With a collision-limit estimate on CCSD(T)//PBE0-D3(BJ) with Lindemann falloff, we obtain for the gas-phase reaction WOI2 → WI2 + O (remark: not checked against measurements) a log10 of an upper bound on the rate constant in s⁻¹ (300 °C, in 100 Pa of N2) of -52.1.
Calculations on the gas-phase reaction WH2Cp2 → WH2Cp + Cp with a collision-limit estimate on CCSD(T)//PBE0-D3(BJ) with Lindemann falloff (remark: not checked against measurements; a ground state's spin is unsure; the products need a change of spin) yield a log10 of an upper bound on the rate constant in s⁻¹ (300 °C, in 100 Pa of N2) of -27.8.
Calculations on the gas-phase reaction Al(acac)(CH3)2 → Al(acac)(CH3) + CH3 (acac: acetylacetonate) with a collision-limit estimate on CCSD(T)//PBE0-D3(BJ) with Lindemann falloff (remark: not checked against measurements) yield a log10 of an upper bound on the rate constant in s⁻¹ (300 °C, in 100 Pa of N2) of -10.9.
With a collision-limit estimate on r²SCAN-D4//PBE0-D3(BJ) with Lindemann falloff, we obtain for the gas-phase reaction cod → cyclo[CCH2CH2CHCHCH2CH2CH] + H (cod: 1,5-cyclooctadiene) (remark: not checked against measurements) a log10 of an upper bound on the rate constant in s⁻¹ (300 °C, in 100 Pa of N2) of -19.9.
Calculations on the gas-phase reaction Al(EtCp)Cl2 → Al(EtCp)Cl + Cl with a collision-limit estimate on CCSD(T)//PBE0-D3(BJ) with Lindemann falloff (remark: not checked against measurements) yield a log10 of an upper bound on the rate constant in s⁻¹ (300 °C, in 100 Pa of N2) of -25.7.
Calculations on the gas-phase reaction Ru(EtCp)(dmpd) → Ru(cyclo[C(CH2)CHCHCHCH])(dmpd) + CH3 (dmpd: 2,4-dimethylpentadienyl) with a collision-limit estimate on r²SCAN-D4//PBE0-D3(BJ) with Lindemann falloff (remark: not checked against measurements) yield a log10 of an upper bound on the rate constant in s⁻¹ (300 °C, in 100 Pa of N2) of -7.6.
With a collision-limit estimate on ωB97M(2)//PBE0-D3(BJ) with Lindemann falloff, we obtain for the gas-phase reaction SiH3CH2CHCH2 → CH2CHCH2 + SiH3 (remark: not checked against measurements) a log10 of an upper bound on the rate constant in s⁻¹ (300 °C, in 100 Pa of N2) of -10.0.
Calculations on the gas-phase reaction Al(CH3)ClI → AlClI + CH3 with a collision-limit estimate on ωB97M-V//PBE0-D3(BJ) with Lindemann falloff (remark: not checked against measurements) yield a log10 of an upper bound on the rate constant in s⁻¹ (300 °C, in 100 Pa of N2) of -14.4.
With a collision-limit estimate on PBE0-D3(BJ) with Lindemann falloff, we obtain for the gas-phase reaction Si(CH3)3(N(C(CH3)(NCH3))(CH3)) → Si(CH3)3(NC(CH3)(NCH3)) + CH3 (remark: not checked against measurements; a species has a lower, rearranged form) a log10 of an upper bound on the rate constant in s⁻¹ (300 °C, in 100 Pa of N2) of -10.0.
Calculations on the gas-phase reaction Al(acac)Cl2 → Al(acac)Cl + Cl (acac: acetylacetonate) with a collision-limit estimate on ωB97M-V//PBE0-D3(BJ) with Lindemann falloff (remark: not checked against measurements) yield a log10 of an upper bound on the rate constant in s⁻¹ (300 °C, in 100 Pa of N2) of -30.6.
With a collision-limit estimate on CCSD(T)//PBE0-D3(BJ) with Lindemann falloff, we obtain for the gas-phase reaction Hacac → CH3C(OH)CHCO + CH3 (Hacac: acetylacetone (enol)) (remark: not checked against measurements) a log10 of an upper bound on the rate constant in s⁻¹ (300 °C, in 100 Pa of N2) of -15.2.
With a collision-limit estimate on PBE0-D3(BJ) with Lindemann falloff, we obtain for the gas-phase reaction Al(MeCp) → Al + MeCp (remark: not checked against measurements) a log10 of an upper bound on the rate constant in s⁻¹ (300 °C, in 100 Pa of N2) of -17.0.
With a collision-limit estimate on ωB97M-V//PBE0-D3(BJ) with Lindemann falloff, we obtain for the gas-phase reaction Al(N(CH3)2)2(acac) → Al(N(CH3)2)(acac) + N(CH3)2 (acac: acetylacetonate) (remark: not checked against measurements) a log10 of an upper bound on the rate constant in s⁻¹ (300 °C, in 100 Pa of N2) of -13.6.
With a collision-limit estimate on PBE0-D3(BJ) with Lindemann falloff, we obtain for the gas-phase reaction CH3CH(CH3)CH2CH(CH3)CH3 → CH3CH(CH3)CH2CHCH3 + CH3 (remark: not checked against measurements) a log10 of an upper bound on the rate constant in s⁻¹ (300 °C, in 100 Pa of N2) of -11.9.
With a collision-limit estimate on ωB97M(2)//PBE0-D3(BJ) with Lindemann falloff, we obtain for the gas-phase reaction RuOF2 → RuF2 + O (remark: not checked against measurements; a ground state's spin is unsure; spin-orbit coupling is treated only roughly; the products need a change of spin) a log10 of an upper bound on the rate constant in s⁻¹ (300 °C, in 100 Pa of N2) of -27.6.
Calculations on the gas-phase reaction Co(iPr-amd)2 → Co(CH3CH(CH3)NC(CH3)NCHCH3)(iPr-amd) + CH3 (iPr-amd: N,N'-diisopropylacetamidinate) with a collision-limit estimate on ωB97M(2)//PBE0-D3(BJ) with Lindemann falloff (remark: not checked against measurements; a ground state's spin is unsure) yield a log10 of an upper bound on the rate constant in s⁻¹ (300 °C, in 100 Pa of N2) of -8.8.
With a collision-limit estimate on CCSD(T)//PBE0-D3(BJ) with Lindemann falloff, we obtain for the gas-phase reaction Al(EtCp)(CH3)2 → Al(EtCp)(CH3) + CH3 (remark: not checked against measurements) a log10 of an upper bound on the rate constant in s⁻¹ (300 °C, in 100 Pa of N2) of -11.0.
Calculations on the gas-phase reaction WO2Br2 → WOBr2 + O with a collision-limit estimate on ωB97M-V//PBE0-D3(BJ) with Lindemann falloff (remark: not checked against measurements; unsure, as CCSD(T) disagrees; a ground state's spin is unsure) yield a log10 of an upper bound on the rate constant in s⁻¹ (300 °C, in 100 Pa of N2) of -41.4.
Calculations on the gas-phase reaction MoCp(CO)2(NO) → Mo(CO)2(NO) + Cp with a collision-limit estimate on r²SCAN-D4//PBE0-D3(BJ) with Lindemann falloff (remark: not checked against measurements) yield a log10 of an upper bound on the rate constant in s⁻¹ (300 °C, in 100 Pa of N2) of -22.0.
Calculations on the gas-phase reaction NbI5 → NbI4 + I with a collision-limit estimate on ωB97M(2)//PBE0-D3(BJ) with Lindemann falloff (remark: not checked against measurements) yield a log10 of an upper bound on the rate constant in s⁻¹ (300 °C, in 100 Pa of N2) of 2.4.
Calculations on the gas-phase reaction cyclo[C(CH2CH3)(SiCl3)CHCHCHCH] → EtCp + SiCl3 with a collision-limit estimate on r²SCAN-D4//PBE0-D3(BJ) with Lindemann falloff (remark: not checked against measurements) yield a log10 of an upper bound on the rate constant in s⁻¹ (300 °C, in 100 Pa of N2) of -3.7.
Calculations on the gas-phase reaction CH3CH(CH3)NCCHNC(CH3)CH3 → CH3C(CH3)NCH + CH3CH(CH3)NC with a collision-limit estimate on CCSD(T)//PBE0-D3(BJ) with Lindemann falloff (remark: not checked against measurements) yield a log10 of an upper bound on the rate constant in s⁻¹ (300 °C, in 100 Pa of N2) of 3.3.
With a collision-limit estimate on r²SCAN-D4//PBE0-D3(BJ) with Lindemann falloff, we obtain for the gas-phase reaction Al(dmap)Cl2 → Al(dmap)Cl + Cl (dmap: 1-dimethylamino-2-propoxide) (remark: not checked against measurements) a log10 of an upper bound on the rate constant in s⁻¹ (300 °C, in 100 Pa of N2) of -29.9.
Calculations on the gas-phase reaction MoCl3 → MoCl2 + Cl with a collision-limit estimate on CCSD(T)//PBE0-D3(BJ) with Lindemann falloff (remark: not checked against measurements) yield a log10 of an upper bound on the rate constant in s⁻¹ (300 °C, in 100 Pa of N2) of -20.7.